Calculated properties

| Compound | Space group | System | Functional | Highest power factor over relaxation time (300 K) [×10¹⁰ W/(m K² s)] |
|---|---|---|---|---|
| InS | R3m | conduction electrons | HSE06 with spin–orbit coupling | 2.0 |